At the AMSET (r²SCAN's bands fitted to HSE06's, with spin-orbit coupling) level, ordered InSb0.5P0.5 [I-42d] (temperature: 300, bands: hse06, carriers: electrons, doping: 19) shows an n-type Seebeck coefficient S (10¹⁹ cm⁻³, 300 K, AMSET) of -45 μV K⁻¹, a (S²σ)_max (n-type, T = 300 K, AMSET) of 11.6 μW/(cm K²), a (S²σ)_max along the best-performing axis (n-type, T = 300 K, AMSET) of 11.9 μW/(cm K²), a ratio of the maximum n-type power factor along the best axis to the worst-axis power factor at the same carrier concentration (AMSET, 300 K) of 1.0 and a zT_max (n-type, 300 K, assumed κ_lat) of 0.27.